According to transition-state theory on optB88-vdW//r²SCAN+rVV10, tetrakis(dimethylamido)hafnium adsorbed on a full inhibitor layer of butyl(dimethylamino)dimethylsilane (bound by SiMe2(nBu)(NMe2) + H* → SiC6H15* + C2H7N; 2.5 per nm²) on amorphous HfO₂ film surface with an areal OH density of 6.7/nm² (1.19 nm² supercell) (remark: not checked against measurements; one patch of a glass that a learned potential made; with estimated vibrations) has a log10 k_des (k_des in s⁻¹) for desorption of the intact molecule at 150 °C of 7.6, a log10 k_des (k_des in s⁻¹) for desorption of the intact molecule at 250 °C of 9.8 and a log10 k_des (k_des in s⁻¹) for desorption of the intact molecule at 350 °C of 11.3.
According to transition-state theory on rev-vdW-DF2//r²SCAN+rVV10, bis(ethylcyclopentadienyl)ruthenium adsorbed on a full inhibitor layer of octylphosphonic acid (bound by OctPO3H2 + OH* → PC8H18O3* + H2O; 4.1 per nm²) on amorphous SiO₂ film surface with an areal OH density of 4.1/nm² (1.45 nm² supercell) (remark: not checked against measurements; one patch of a glass that a learned potential made; the slab has a lower form; with estimated vibrations) has a log10 k_des (k_des in s⁻¹) for desorption of the intact molecule at 150 °C of 12.7.
At the transition-state theory on optB88-vdW//r²SCAN+rVV10 level, MoO2Cl2 adsorbed on a full inhibitor layer of p-toluidine (bound by toluidine → C7H8N* + ½ H2; 5.6 per nm²) on bare TiN(100) (1.78 nm² cell) (remark: not checked against measurements; with estimated vibrations) shows a log10 k_des (k_des in s⁻¹) for desorption of the intact molecule at 250 °C of 12.2 and a log10 k_des (k_des in s⁻¹) for desorption of the intact molecule at 400 °C of 13.1.
According to transition-state theory on rev-vdW-DF2//r²SCAN+rVV10, HfCl4 adsorbed on a full inhibitor layer of (dimethylamino)trimethylsilane (bound by SiMe3(NMe2) → SiC5H14N* + ½ H2; 2.0 per nm²) on bare Cu(100) (1.01 nm² cell) (remark: not checked against measurements; it binds more strongly between the inhibitors; rates may be too high at low temperature; with estimated vibrations) has a log10 k_des (k_des in s⁻¹) for desorption of the intact molecule at 350 °C of 11.1.